Simulation summary

| Crystal | Symmetry | System | Theory | Remark | Highest-frequency Γ mode without LO–TO splitting [cm^-1] | measured |
|---|---|---|---|---|---|---|
| Ti₂PdN | P6₃/mmc | - | DFT (PBEsol) | without LO-TO splitting | 603 | - |
| TaNb₂Si₂C₅ | P3m1 | - | SevenNet-0 (machine-learned potential) | without LO-TO splitting | 812 | - |
| ScCuSe₂ | C2/m | - | DFT (PBEsol) | without LO-TO splitting | 267 | - |
| MgY₃C | Pm3̄m | uniaxial [110] strain of +2% | DFT (r2SCAN) | without LO-TO splitting | 298 | - |
| Hg₃ZnSe₄ | Amm2 | 2 GPa | DFT (LDA) | without LO-TO splitting | 215 | - |
| RuSi (ruthenium monosilicide) | Pnma | lattice parameters set to PtSi values | SevenNet-l3i5 (machine-learned potential) | without LO-TO splitting | 325 | - |
| Ti₂Tl | I4/mmm | - | DFT (PBEsol) | without LO-TO splitting | 269 | - |
| Sc₃Tl₂InS₆ | C2/m | - | PET-MAD-S 1.6 (machine-learned potential) | without LO-TO splitting | 307 | - |
| GaSbSSe₃ | P1 | - | PET-OMat-S+D3(BJ) (machine-learned potential) | without LO-TO splitting | 339 | - |
| tetragonal hafnium oxide | - | (100) in-plane biaxial strain of +1.2% | DFT (PBEsol) | without LO-TO splitting | 663 | unstrained HfO2 (monoclinic, P21/c): highest zone-centre phonon = 774 cm⁻¹ (highest Raman-active mode, Raman spectroscopy) |
| MoO3 | P63 | -2.4% biaxial strain in the (10-10) plane | DFT (PBEsol) | without LO-TO splitting | 975 | unstrained MoO3 (Pnma): highest zone-centre phonon = 996 cm⁻¹ (298 K, b_u Mo-O1 stretch, infrared spectroscopy) |
| Ba2Sr2P2O | I4/mmm | - | MACE-MPA-0 (machine-learned potential) | without LO-TO splitting | 310 | - |